Simulation summary

We ran SevenNet-0 (machine-learned potential) on CdZn4O5 (I4/mmm) and found that its elastic constant C44 is 54.53 GPa, its Poisson's ratio (Hill average) is 0.376, its longitudinal speed of sound in a polycrystal is 5.765 km/s, its transverse speed of sound in a polycrystal is 2.568 km/s and its elastic Debye temperature is 387.8 K.
We ran PBEsol+D3(BJ) on RbMgAuTe2 (I-4m2) and found that its mean electron mass is 0.12 electron masses.
We ran PET-OMAD-S (machine-learned potential) on monoclinic BeSnPBi (Cc, #9) and found that its energy of formation is 0.01 eV per atom.
When Pd3Ni4 (Imm2) (no spin) is calculated with HSE06 (remark: doubtful: it includes the strain energy of another functional's geometry), the energy relative to the ferromagnetic start is 661.6 meV per Ni atom.
When monoclinic Bi6S4Se2Te3 (Cm, #8) is calculated with PET-OMAD-S (machine-learned potential) (remark: doubtful: it includes the strain energy of another functional's geometry), the energy of formation is -0.33 eV per atom.
We ran r2SCAN on MgAg3 (Pmmn) and found that its reflectance at 589 nm is 89.48 %, its extinction coefficient at 589 nm is 4.418 and its extinction coefficient at 193 nm is 1.354.
When monoclinic In2Ga2ZnCuO8 (Pm, #6) (+1% uniaxial strain along [010]) is calculated with HSE06, the calculated band gap is 1.94 eV.
When cubic HfPdNiGa (F-43m, #216) is calculated with PBEsol, the energy of formation is -0.64 eV per atom.
We ran SOGGA11 on monoclinic RePdO4 (P2_1/c, #14) and found that its density of states within about 0.4 eV of the Fermi level is 0.468 states/eV per atom.
When monoclinic AsSeCl (P2_1/m, #11) is calculated with vdW-DF2, the lowest optical phonon at the zone centre (negative if imaginary) is 54.99 cm⁻¹, the onset of strong absorption (10 per μm) is 2.098 eV, the reflectance at 589 nm is 39.55 %, the refractive index at 589 nm is 4.334, the extinction coefficient at 589 nm is 0.478 and the refractive index at 193 nm is 0.193.
When orthorhombic NiCuAl2 (Cmme, #67) is calculated with N12, the energy of formation is -0.37 eV per atom.
When CuCoCl3 (Cmc21) is calculated with PBEsol+DMFT, the calculated band gap is 2.94 eV.
When Ba2IrCuO6 (I4/m) (+3% biaxial strain in the (100) plane) is calculated with PBEsol, the lattice constant c is 8.941 Å, the density is 7.661 g/cm³, the mean distance to the nearest neighbour is 2.103 Å, the shortest distance from Ba to its first shell of neighbours is 2.703 Å, the longest distance from Ba to its first shell of neighbours is 3.164 Å and the strain normal to the (100) plane is -2.183 %.
We ran mBJ on monoclinic SrSbO3 (C2/m, #12) and found that its calculated band gap is 1.54 eV.
We ran MACE-MPA-0 (machine-learned potential) on orthorhombic ZrTaMo6 (Amm2, #38) and found that its volume is 16.7 Å³ per atom.
We ran vdW-DF2 on cubic Sc2Rh6B (Fm-3m, #225) (remark: doubtful: it includes the strain energy of another functional's geometry) and found that its energy of formation is -0.70 eV per atom.
We ran PBEsol on orthorhombic osmium tetraphosphide (C222_1, #20) (remark: doubtful) and found that its mean electronic relative permittivity is 18.15 and its long-wavelength refractive index (mean over directions) is 4.260.
When rhombohedral Ru3Cu2 (R-3m, #166) is calculated with HSE12, the density of states within about 0.2 eV of the Fermi level is 0.772 states/eV per atom.
We ran PBEsol on 1T-tantalum disulfide (P-3m1, #164) (-0.75% uniaxial strain along [11-20]) and found that its density of states within about 0.2 eV of the Fermi level is 0.510 states/eV per atom and its mean Fermi velocity is 5.204 10⁵ m/s.
When cubic Mg2GeSe4 (Fd-3m, #227) (+0.75% biaxial strain in the (001) plane) is calculated with HSE06, the volume is 22.9 Å³ per atom.
When hexagonal Ti2NbRuN4 (P-6m2, #187) is calculated with HSE03, the density of states within about 0.2 eV of the Fermi level is 0.427 states/eV per atom.
We ran MACE-MPA-0 (machine-learned potential) on CoPd2NiSi4 (Pm) (-1% biaxial strain in the (001) plane) and found that its energy relative to the unstrained cell is 2.466 meV/atom and its mean in-plane stress, positive in tension is -3.005 GPa.
We ran evGW0@r²SCAN on monoclinic CaGe4O9 (C2, #5) and found that its calculated smallest direct gap is 6.046 eV.
We ran MACE-MPA-0 (machine-learned potential) on rhombohedral MnAl2HfO6 (R3, #146) (remark: not the ground state) and found that its volume is 10.4 Å³ per atom.